With DFT (PBEsol), we obtain for TiBiRu2O6 in #146 a density of states within about 0.2 eV of the Fermi energy of 0.523 states/eV per atom, a spin polarization around the Fermi energy of -57.82 % and a maximum spin magnetic moment on a single atom of 0.470 Bohr magnetons.

Calculations on ZrTaWN3 in #156 (P = 10 GPa) with rVV10 yield a density of states within about 0.2 eV of the Fermi energy of 0.432 states/eV per atom.

Calculations on HfTiNbN3 in I4mm (+0.5% uniaxial strain along [110]) with DFT (PBE) yield a density of states within about 0.2 eV of the Fermi energy of 0.386 states/eV per atom.

With vdW-DF-cx, we obtain for NbMoSe2Te2 in #187 (P = 3 GPa) (remark: doubtful: the average over energy may be far from the value at the Fermi level itself, and can even change the other way) a density of states within about 0.2 eV of the Fermi energy of 0.813 states/eV per atom.

Calculations on AgSn3 in #221 with DFT (PBEsol) (remark: doubtful: the k-mesh, or the interpolation on it, may be too coarse) yield a density of states within about 0.2 eV of the Fermi energy of 0.383 states/eV per atom and a ⟨v_F⟩ of 8.344 10⁵ m/s.

Calculations on NaCl-type hafnium carbide ((001) biaxial strain, ε = -0.5%) with DFT (r2SCAN) yield a density of states within about 0.2 eV of the Fermi energy of 0.130 states/eV per atom.

With DFT (PBEsol), we obtain for Pb3In5 in #21 a density of states within about 0.2 eV of the Fermi energy of 0.491 states/eV per atom.

Calculations on NaAu2 in #227 (P = 2.5 GPa) with DFT (PBEsol) yield a density of states within about 0.2 eV of the Fermi energy of 0.225 states/eV per atom, a Hill shear modulus of 35.91 GPa, a Young's modulus E in the Hill approximation of 96.27 GPa, a c11 of 133.4 GPa, a c12 of 83.93 GPa and a c44 of 46.09 GPa.